DFT results

tetragonal (P42/nmc) Hf0.5Zr0.5O2 with Ga on 6.25% of the cation sites and compensating vacancies on 1.56% of the O sites, clamped to the polar phase's (111) plane at -2% biaxial strain, in its own lowest orientation, one quasi-random Hf15Zr15Ga2O63 cell by DFT-LDA (remark: the same calculation in r2SCAN+rVV10 missed its lab check; the tetragonal cell is distorted, and is tetragonal only on average; the cell is held, and may deform if free) => mean static dielectric constant at fixed strain 34.7, zero-frequency out-of-plane permittivity, strain-clamped, with the fourfold axis roughly 55° from the film normal 44.2, ε_min^S (static, smallest principal value) 19.7, median principal value of the static relative permittivity tensor, constant strain 33.1, maximum principal static dielectric constant, strain-clamped 51.3